First-principles data

When FeCo3 (100) (I4/mmm, #139) (t_film = 5.2 Å) is calculated with PBEsol, the electronic density of states near the Fermi level (within about 0.2 eV) is 1.191 states/eV per atom, the DOS spin polarization near E_F is -70.37 % and the largest on-site spin moment is 2.885 μ_B.

We ran LDA on ZrTiN (Pmn2_1, #31) and found that its electronic density of states near the Fermi level (within about 0.2 eV) is 0.530 states/eV per atom.

We ran r2SCAN on a (100)-oriented film of Mg2Ir3Zn6 (thickness ≈ 9 Å, indices referred to the ordered cell) and found that its electronic density of states near the Fermi level (within about 0.2 eV) is 0.457 states/eV per atom.

We ran HSE06 on the (100) surface of Ca2CuO3 (Immm) (8.1 Å film) and found that its electronic density of states near the Fermi level (within about 0.2 eV) is 0.199 states/eV per atom.

When Sc4STe5 (100) (C2/m, #12) (t_film = 8.4 Å) is calculated with r²SCAN+SOC, the electronic density of states near the Fermi level (within about 0.2 eV) is 0.178 states/eV per atom.

We ran HSEsol+SOC on Ta2RuAl3 (10-10) (P6_3/mmc, #194) (t_film = 8.8 Å) and found that its electronic density of states near the Fermi level (within about 0.2 eV) is 0.444 states/eV per atom.

When the (001) surface of ZrTiSn (I4/mmm) (7.8 Å film) is calculated with PBEsol, the electronic density of states near the Fermi level (within about 0.2 eV) is 1.359 states/eV per atom, the DOS spin polarization near E_F is -12.38 % and the largest on-site spin moment is 0.305 μ_B.

We ran HSE06 on Ti3VC3 (001) (Cmcm, #63) (t_film = 10.8 Å) and found that its electronic density of states near the Fermi level (within about 0.2 eV) is 0.360 states/eV per atom.

When the (110) surface of Co3Cu4 (Imm2) (10.1 Å film) is calculated with PBEsol, the electronic density of states near the Fermi level (within about 0.2 eV) is 0.925 states/eV per atom, the DOS spin polarization near E_F is -64.60 % and the largest on-site spin moment is 1.681 μ_B.

We ran r2SCAN on Ti4C2GeSn (11-20) (P-6m2, #187) (t_film = 7.8 Å) and found that its electronic density of states near the Fermi level (within about 0.2 eV) is 0.502 states/eV per atom.

We ran HISS on the (010) surface of SrZnSn2 (P21/m) (13.5 Å film) and found that its electronic density of states near the Fermi level (within about 0.2 eV) is 0.261 states/eV per atom.

We ran r2SCAN on Ti3In (111) (Pm-3m, #221) (t_film = 7.1 Å) and found that its electronic density of states near the Fermi level (within about 0.2 eV) is 1.853 states/eV per atom.

When a (110) film of Sr2PdCuAs4 (about 8 Å thick (on the ordered crystal's own axes)) is calculated with r2SCAN, the electronic density of states near the Fermi level (within about 0.2 eV) is 0.430 states/eV per atom.

We ran r²SCAN+rVV10 on Pt4Cu (100) (I4/m, #87) (t_film = 9.1 Å) and found that its electronic density of states near the Fermi level (within about 0.2 eV) is 1.378 states/eV per atom.

When Au5Ag4 (100) (I4/mmm, #139) (t_film = 8.6 Å) is calculated with r2SCAN, the electronic density of states near the Fermi level (within about 0.2 eV) is 0.286 states/eV per atom.

We ran LDA on Mg3Ni2In2 (0001) (R-3m, #166) (t_film = 13.9 Å) and found that its electronic density of states near the Fermi level (within about 0.2 eV) is 0.394 states/eV per atom.

We ran PBEsol on AlB2-type chromium diboride (10-11) (t_film = 9.6 Å) and found that its electronic density of states near the Fermi level (within about 0.2 eV) is 0.482 states/eV per atom and its largest on-site spin moment is 0.000 μ_B.

When the (100) surface of La2Rh2Pd (Immm) (4.6 Å film) is calculated with r2SCAN, the electronic density of states near the Fermi level (within about 0.2 eV) is 0.501 states/eV per atom.

We ran PBEsol on the (100) surface of Zr2Sb (I4/mmm) (6.1 Å film) and found that its electronic density of states near the Fermi level (within about 0.2 eV) is 1.412 states/eV per atom.

When Ni2AgSn (Ama2, #40) is calculated with PBEsol, the electronic density of states near the Fermi level (within about 0.2 eV) is 0.647 states/eV per atom.

When a (10-10) film of RhIn2 (about 13 Å thick, with Ga for the outermost In) is calculated with v2-sregTM, the electronic density of states near the Fermi level (within about 0.2 eV) is 0.470 states/eV per atom.

When a (11-20)-oriented film of NbInS2 (with a thickness of about 8 Å) is calculated with PBEsol, the electronic density of states near the Fermi level (within about 0.2 eV) is 0.453 states/eV per atom.

We ran PBEsol on a (110)-oriented film of HfPd2Sn (with a thickness of about 9 Å) and found that its electronic density of states near the Fermi level (within about 0.2 eV) is 0.601 states/eV per atom.

When the (100) surface of W3Al8 (C2/m) (4.5 Å film) is calculated with HSE06, the electronic density of states near the Fermi level (within about 0.2 eV) is 0.387 states/eV per atom.